{"formula": "Ba8PdAu2In", "sg": "P2/m", "xc": "r2SCAN", "quadrupole coupling size (Au) [MHz]": 38.4, "highest NQR line (Au) [MHz]": 21.7}
{"formula": "ZnNiSr₆", "sg": "No. 38", "xc": "r2SCAN", "quadrupole coupling size (Zn) [MHz]": 19.6, "highest NQR line (Zn) [MHz]": 5.68}
{"formula": "GaPd₂Ba₂", "sg": "No. 166", "xc": "r2SCAN+rVV10", "quadrupole coupling size (Pd) [MHz]": 119, "highest NQR line (Pd) [MHz]": 35.7, "field gradient Vzz (Ga) [×10²¹ V/m²]": 8.13, "field gradient's asymmetry (Ga)": 0.00, "quadrupole coupling size (Ga) [MHz]": 33.6, "highest NQR line (Ga) [MHz]": 16.8}
{"formula": "ThAuRbTe₃", "sg": "No. 63", "xc": "r2SCAN+rVV10", "quadrupole coupling size (Au) [MHz]": 56.2, "highest NQR line (Au) [MHz]": 28.3}
{"formula": "Ru2AuAl3", "sg": "Cmmm", "xc": "r2SCAN", "quadrupole coupling size (Au) [MHz]": 394, "highest NQR line (Au) [MHz]": 198}
{"formula": "In₅Au₂Sr", "sg": "No. 71", "xc": "r2SCAN", "quadrupole coupling size (Au) [MHz]": 104, "highest NQR line (Au) [MHz]": 56.2}
{"formula": "MnHgKBr₅", "sg": "No. 15", "xc": "r2SCAN+U+rVV10", "quadrupole coupling size (Hg) [MHz]": 180, "highest NQR line (Hg) [MHz]": 92.5}
{"formula": "ordered Mg₀.₅Hg₀.₅Br", "sg": "No. 166", "xc": "r2SCAN+rVV10", "quadrupole coupling size (Hg) [MHz]": 30.3, "highest NQR line (Hg) [MHz]": 15.1}
{"formula": "AlZnAu₂Ba", "sg": "No. 119", "xc": "r2SCAN", "quadrupole coupling size (Au) [MHz]": 129, "highest NQR line (Au) [MHz]": 68.7}
{"formula": "IrBa₂O₄", "sg": "No. 139", "xc": "r2SCAN", "quadrupole coupling size (Ir) [MHz]": 327, "highest NQR line (Ir) [MHz]": 163}
{"formula": "Pt₂IrRuLa₈", "sg": "No. 10", "xc": "r2SCAN", "quadrupole coupling size (Ir) [MHz]": 437, "highest NQR line (Ir) [MHz]": 228, "field gradient Vzz (Pt) [×10²¹ V/m²]": -33.9, "field gradient's asymmetry (Pt)": 0.61}
{"formula": "PtNiSr₆", "sg": "No. 163", "xc": "r2SCAN", "quadrupole coupling size (Ni) [MHz]": 1.85, "highest NQR line (Ni) [MHz]": 0.924, "field gradient Vzz (Pt) [×10²¹ V/m²]": 1.69, "field gradient's asymmetry (Pt)": 0.00}
{"formula": "IrRuFeNb", "sg": "No. 47", "xc": "r2SCAN", "quadrupole coupling size (Ir) [MHz]": 311, "highest NQR line (Ir) [MHz]": 158}
{"formula": "RbAuO", "sg": "I4/mmm", "xc": "r2SCAN", "quadrupole coupling size (Au) [MHz]": 576, "highest NQR line (Au) [MHz]": 289}
{"formula": "GeIrS", "sg": "P21/c", "xc": "r2SCAN", "quadrupole coupling size (Ir) [MHz]": 335, "highest NQR line (Ir) [MHz]": 170}
{"formula": "Pt₄HfLa₂Ge₃", "sg": "No. 115", "xc": "r2SCAN", "quadrupole coupling size (Hf) [MHz]": 1064, "highest NQR line (Hf) [MHz]": 228}